r²SCAN run on Cu7LuO12 (space group #204) finished: density ρ = 7.157 g/cm³, mean nearest-neighbour (NN) spacing = 1.913 angstrom, unit-cell edge length a = 7.222 angstrom, mean bond length between the Lu site and its 12 nearest neighbours = 2.521 angstrom